With transition-state theory on rev-vdW-DF2//r2SCAN+rVV10, we obtain for the reaction O-H* + LaCp3 → O-La(C5H5)2* + CpH (LaCp3 = tris(cyclopentadienyl)lanthanum) at a full inhibitor layer of (dimethylamino)trimethylsilane (bound by SiMe3(NMe2) + H* → SiC3H9* + C2H7N; 2.5 per nm²) on amorphous HfO2 with 6.7 OH/nm² (1.19 nm² cell, gas at 10 Pa) (remark: not checked against measurements; one patch of a glass that a learned potential made; with estimated vibrations) a log10(net TOF / s⁻¹) at 150 °C, without competing reactions of -16.7, a log10(net TOF / s⁻¹) at 250 °C, without competing reactions of -13.9 and a log10(net TOF / s⁻¹) at 350 °C, without competing reactions of -12.0.